r²SCAN+rVV10 predicts that (SnO2)0.586(In2O3)0.172(Al2O3)0.102(ZnO)0.14 glass (remark: a learned potential made the glass; this method failed its lab check; its conductivities tend to be low) has an AF thermal conductivity at 100 K of 0.432 W/m-K, an AF thermal conductivity at 150 K of 0.584 W/m-K, an AF thermal conductivity at 200 K of 0.691 W/m-K, an AF thermal conductivity at 250 K of 0.766 W/m-K, an AF thermal conductivity at 400 K of 0.884 W/m-K and an AF thermal conductivity at 500 K of 0.920 W/m-K.
r²SCAN+rVV10 gives Hf0.87Zr0.13O1.83N0.12 glass (remark: a learned potential made the glass; this method failed its lab check; its conductivities tend to be low) an AF thermal conductivity at 600 K of 0.989 W/m-K.
r²SCAN+rVV10 predicts that SiO2–GeO2 glass (70 mol% SiO2, 30 mol% GeO2) (remark: a learned potential made the glass; the cells have voids; this method failed its lab check; its conductivities tend to be low) has an AF thermal conductivity at 100 K of 0.445 W/m-K, an AF thermal conductivity at 150 K of 0.584 W/m-K, an AF thermal conductivity at 200 K of 0.674 W/m-K, an AF thermal conductivity at 250 K of 0.735 W/m-K, an AF thermal conductivity at 400 K of 0.845 W/m-K and an AF thermal conductivity at 500 K of 0.885 W/m-K.
r²SCAN+rVV10 gives amorphous Ge50Si50 oxide (remark: a learned potential made the glass; this method failed its lab check; its conductivities tend to be low) an AF thermal conductivity at 600 K of 0.760 W/m-K.